Q: What does AFQMC on cohesion (against r²SCAN) give for Mg₄SSe₂Te (space group I4̄2m, no. 121)?
A: The correction by AFQMC to the cohesive energy is 0.02 eV per atom.

Task: estimate the AFQMC on cohesion (against r²SCAN+rVV10) result for Cu₂MgSnTe₄ (space group I4̄2m, no. 121).
Answer: correction by AFQMC to the cohesive energy -0.19 eV per atom

Task: estimate the AFQMC on cohesion (against r²SCAN) result for Na₂S₂Zn (space group Ibam, no. 72).
Answer: correction by AFQMC to the cohesive energy 0.04 eV per atom

Q: What does AFQMC on cohesion (against r²SCAN) give for K₃Li₃P₂ (space group R3̄m, no. 166)?
A: The correction by AFQMC to the cohesive energy is 0.04 eV per atom.

Q: What does AFQMC on cohesion (against r²SCAN+rVV10) give for As₂Se₂Te (space group C2/m, no. 12)?
A: The correction by AFQMC to the cohesive energy is -0.10 eV per atom.

Q: What does AFQMC on cohesion (against r²SCAN) give for Ge₃LiSbTe₅ (space group Cm, no. 8)?
A: The correction by AFQMC to the cohesive energy is 0.13 eV per atom.

Q: What does AFQMC on cohesion (against r²SCAN) give for CuGaMg₂S₄ (space group I4̄2m, no. 121)?
A: The correction by AFQMC to the cohesive energy is 0.03 eV per atom.

Q: What does AFQMC on cohesion (against r²SCAN) give for Ge?
A: The correction by AFQMC to the cohesive energy is 0.14 eV per atom.

Q: What does AFQMC on cohesion (against r²SCAN) give for AsKO₂ (space group Cc, no. 9)?
A: The correction by AFQMC to the cohesive energy is 0.03 eV per atom.

Task: estimate the AFQMC on cohesion (against r²SCAN) result for rock-salt BaO (space group Fm-3m).
Answer: correction by AFQMC to the cohesive energy -0.08 eV per atom

Task: estimate the AFQMC on cohesion (against r²SCAN) result for O₄PbSn (space group I4̄, no. 82).
Answer: correction by AFQMC to the cohesive energy 0.15 eV per atom

Q: What does AFQMC on cohesion (against r²SCAN) give for wolframite-type MgO₄W?
A: The correction by AFQMC to the cohesive energy is -0.01 eV per atom.

Q: What does AFQMC on cohesion (against r²SCAN) give for Ba₂O₈P₂Sr (space group R3̄m, no. 166)?
A: The correction by AFQMC to the cohesive energy is -0.05 eV per atom.

Q: What does AFQMC on cohesion (against r²SCAN) give for CdMgO₂ (space group I4₁/amd, no. 141)?
A: The correction by AFQMC to the cohesive energy is -0.03 eV per atom.

Task: estimate the AFQMC on cohesion (against r²SCAN+rVV10) result for AsGaSi (space group Imm2, no. 44).
Answer: correction by AFQMC to the cohesive energy -0.09 eV per atom

Task: estimate the AFQMC on cohesion (against r²SCAN+rVV10) result for AgPSr (space group P6₃/mmc, no. 194).
Answer: correction by AFQMC to the cohesive energy -0.34 eV per atom

Q: What does AFQMC on cohesion (against r²SCAN) give for KO₂Sb (space group C2/c, no. 15)?
A: The correction by AFQMC to the cohesive energy is 0.02 eV per atom.

Q: What does AFQMC on cohesion (against r²SCAN+rVV10) give for BaBrNSr (space group R3̄m, no. 166)?
A: The correction by AFQMC to the cohesive energy is -0.21 eV per atom.

Q: What does AFQMC on cohesion (against r²SCAN) give for perovskite F₃KZn?
A: The correction by AFQMC to the cohesive energy is -0.02 eV per atom.

Task: estimate the AFQMC on cohesion (against r²SCAN) result for H₆OsSr₂ (space group Fm3̄m, no. 225).
Answer: correction by AFQMC to the cohesive energy 0.02 eV per atom

Task: estimate the AFQMC on cohesion (against r²SCAN) result for Mg₂SSe (space group R3̄m, no. 166).
Answer: correction by AFQMC to the cohesive energy 0.03 eV per atom

Task: estimate the AFQMC on cohesion (against r²SCAN+rVV10) result for BeHgSe₂ (space group I4̄2d, no. 122).
Answer: correction by AFQMC to the cohesive energy -0.15 eV per atom

Task: estimate the AFQMC on cohesion (against r²SCAN) result for double perovskite Ba₂MgO₆W.
Answer: correction by AFQMC to the cohesive energy -0.01 eV per atom

Task: estimate the AFQMC on cohesion (against r²SCAN) result for Ba₂OTe (space group P4/nmm, no. 129).
Answer: correction by AFQMC to the cohesive energy -0.12 eV per atom

Q: What does AFQMC on cohesion (against r²SCAN) give for GeMg₂N₄Si (space group Pmn2₁, no. 31)?
A: The correction by AFQMC to the cohesive energy is 0.04 eV per atom.

Q: What does AFQMC on cohesion (against r²SCAN) give for CaMgF4 (space group P2/c)?
A: The correction by AFQMC to the cohesive energy is -0.06 eV per atom.

Q: What does AFQMC on cohesion (against r²SCAN+rVV10) give for CdI2-type SiS2 (space group P-3m1)?
A: The correction by AFQMC to the cohesive energy is -0.04 eV per atom.

Task: estimate the AFQMC on cohesion (against r²SCAN) result for Ba₃O₅Sc₂Te (space group P4/mmm, no. 123).
Answer: correction by AFQMC to the cohesive energy -0.13 eV per atom

Task: estimate the AFQMC on cohesion (against r²SCAN+rVV10) result for K₂NaSb (space group Cmcm, no. 63).
Answer: correction by AFQMC to the cohesive energy -0.07 eV per atom

Task: estimate the AFQMC on cohesion (against r²SCAN) result for GeIn₂MgN₄ (space group I4̄, no. 82).
Answer: correction by AFQMC to the cohesive energy 0.09 eV per atom

Task: estimate the AFQMC on cohesion (against r²SCAN) result for AlCsS₂ (space group I4/mcm, no. 140).
Answer: correction by AFQMC to the cohesive energy 0.10 eV per atom

Q: What does AFQMC on cohesion (against r²SCAN+rVV10) give for Rb₂Te₅ (space group C2/m, no. 12)?
A: The correction by AFQMC to the cohesive energy is -0.14 eV per atom.